Computed values

Q: What does HSE06 give for Hᵢ–Ge_{Ga} in beta-gallium(III) oxide [C2/m] (lowest-energy configuration for each charge state) (remark: not checked against measurements)?
A: The lowest principal value of the elastic dipole (positive if it expands the crystal) (charge 0) is -1.1 eV, the middle principal value of the elastic dipole (positive if it expands the crystal) (charge 0) is 5.0 eV and the highest principal value of the elastic dipole (positive if it expands the crystal) (charge 0) is 7.4 eV.

Q: What does HSE06 give for a Cu_{Ga} center in hexagonal gallium nitride (lowest-energy configuration for each charge state) (remark: not checked against measurements)?
A: The lowest principal value of the elastic dipole (positive if it expands the crystal) (charge -1, Fermi level at the valence band top) is 1.2 eV, the middle principal value of the elastic dipole (positive if it expands the crystal) (charge -1, Fermi level at the valence band top) is 2.3 eV and the highest principal value of the elastic dipole (positive if it expands the crystal) (charge -1, Fermi level at the valence band top) is 2.3 eV.

Task: estimate the DD-r2SCAN result for V_{Si}–B_{Si} in 4H-silicon carbide (in the most stable geometry along its diffusion pathway) (remark: a rival form or path lies close; the supercell may bias an open shell's anisotropy; not checked against measurements).
Answer: lowest principal value of the elastic dipole (positive if it expands the crystal) (charge 0) -36.8 eV, middle principal value of the elastic dipole (positive if it expands the crystal) (charge 0) -15.1 eV and highest principal value of the elastic dipole (positive if it expands the crystal) (charge 0) -6.9 eV

Task: estimate the DD-r2SCAN result for a vacancy of O next to interstitial H in monoclinic HfO2 [P21/c] (in its lowest form at each charge) (remark: not checked against measurements).
Answer: lowest principal value of the elastic dipole (positive if it expands the crystal) (charge -1, Fermi level at the valence band top) -4.9 eV, middle principal value of the elastic dipole (positive if it expands the crystal) (charge -1, Fermi level at the valence band top) -1.6 eV and highest principal value of the elastic dipole (positive if it expands the crystal) (charge -1, Fermi level at the valence band top) 8.4 eV